Compound; Space group; Method; Remark; E_mix (ref. In2Ga4P3As3 and In2Al4P3As3, both P1) [meV per atom]
triclinic In4Al5Ga3P6As6; P1, no. 1; MS2; doubtful: it includes the strain energy of another functional's geometry; 2.310